{"compound": "molybdenum trifluoride (MoF3)", "space_group": "R-3", "method": "r²SCAN+U", "theoretical minimum direct energy gap [eV]": 4.38}
{"compound": "Ga1 Lu1 Pd2", "space_group": "Fm-3m", "method": "PBE", "theoretical VBM–CBM gap [eV]": 0.00}
{"compound": "Cs2 I1 O6 Sc1", "space_group": "Fm-3m", "method": "HSE06", "theoretical minimum direct energy gap [eV]": 3.11}
{"compound": "Mn2 O9 Ta2", "space_group": "P1", "method": "r²SCAN+U", "ΔE_f [eV/atom]": -2.54}
{"compound": "Fe1 Ti1", "space_group": "Cmmm", "system": "transition: Curie", "expt.": "Fe1 Ti1 (Pm-3m): Curie-Weiss temperature = -22 K", "method": "PBE force theorem", "Weiss constant θ from force-theorem J_ij [K]": 706, "force-theorem magnon bandwidth [meV]": 446, "spin-wave stiffness constant (magnetic force theorem) [meV Å²]": 251}
{"compound": "In3 Na2", "space_group": "P4/m", "method": "r2SCAN", "bulk modulus K [GPa]": 28}
{"compound": "ScHS", "space_group": "P-6m2", "method": "r²SCAN+rVV10", "volume per atom [Å³/atom]": 12.3}
{"compound": "La2 Ni1 O6 Tc1", "space_group": "P21/c", "method": "r²SCAN+U", "net spin moment [Bohr magnetons per atom]": 0.00}
{"compound": "Cs1 Cu1 Pd2 S4", "space_group": "Cmmm", "method": "r2SCAN", "volume per atom [Å³/atom]": 26.4}
{"compound": "B2 O7 Sr2 Zn2", "space_group": "P-3", "method": "r²SCAN+rVV10", "net spin moment [Bohr magnetons per atom]": 0.00}
{"compound": "Ba1 Cr2 La1 O6", "space_group": "P4/mmm", "method": "r²SCAN+U", "largest site-resolved magnetic moment [μB]": 2.04, "μ_0M_s [T]": 0.00, "energy by which FM order is favored over the best competing order [meV per magnetic atom]": -55}
{"compound": "Cd1 K1", "space_group": "P63/mmc", "method": "r2SCAN", "ΔE_f [eV/atom]": -0.03}